formula & symmetry & system & theory & calculated band gap E_g [eV] \\
\hline
Fe5Mn & P1 & - & hybrid DFT (HSE06) & 0.0 \\
BSe2Ta2 & R-3m & isolated sheet, 1 layer & TASK & 0.0 \\